{"formula": "spinel Ga2ZnO4", "sg": "Fd-3m, cubic", "xc": "DFT (r2SCAN)", "mean static relative permittivity ε_s": 10.2, "mean polar phonon frequency [meV]": 79, "mean phonon frequency [meV]": 47, "experimental value": "static permittivity = 9.8 (spinel, ceramic)"}
{"formula": "Li2HfF6", "sg": "P-31m", "xc": "DFT (r2SCAN)", "mean static relative permittivity ε_s": 8.0, "mean polar phonon frequency [meV]": 64, "mean phonon frequency [meV]": 38}
{"formula": "ordered InAs0.25P0.75", "sg": "Amm2, orthorhombic", "xc": "DFT (r2SCAN)", "mean static relative permittivity ε_s": 13.2, "mean polar phonon frequency [meV]": 39, "mean phonon frequency [meV]": 24}
{"formula": "ordered MgTe0.5S0.5", "sg": "I-42d, tetragonal", "xc": "DFT (r2SCAN)", "mean static relative permittivity ε_s": 7.1, "mean polar phonon frequency [meV]": 44, "mean phonon frequency [meV]": 25}